Q: What does r2SCAN+rVV10 give for a free-standing (001) film of 6 cation layers cut from polar orthorhombic (Pca21) ZrO2 (polar axis c, 1×2 cell, with 2 × (OH⁻ added on the positive face and H⁺ added on the negative face), doped with 1 N for O and 1 F for O per 53 Å² cell, dopants in the middle layers) (remark: not checked against measurements)?
A: The mean change on doping in the bond vectors of cation layer 1 (counted from the polarization's positive face) is 0.04 Å, the mean change on doping in the bond vectors of cation layer 2 (counted from the polarization's positive face) is 0.07 Å, the mean change on doping in the bond vectors of cation layer 3 (counted from the polarization's positive face) is 0.12 Å, the mean change on doping in the bond vectors of cation layer 4 (counted from the polarization's positive face) is 0.05 Å, the mean change on doping in the bond vectors of cation layer 5 (counted from the polarization's positive face) is 0.02 Å and the mean change on doping in the bond vectors of cation layer 6 (counted from the polarization's positive face) is 0.01 Å.

Task: estimate the r2SCAN+rVV10 result for an isolated slab with 6 metal-atom layers built from bulk P21/c HfO2 in the (001) orientation (2×1, bare, 1 Si for Hf per cell (53 Å²), dopants in the middle layers of the film) (remark: not checked against measurements).
Answer: mean change on doping in the bond vectors of cation layer 1 (counted from the surface, mean of both faces) 0.05 Å, mean change on doping in the bond vectors of cation layer 2 (counted from the surface, mean of both faces) 0.11 Å and mean change on doping in the bond vectors of cation layer 3 (counted from the surface, mean of both faces) 0.18 Å